DFT results

## Na2BiF6 (space group P42/mnm, No. 136)
r2SCAN results
Bi s character of the valence band edge: 31 %

## guanajuatite (Bi2Se3)
r2SCAN+rVV10 results
Bi s character of the valence band edge: 16 %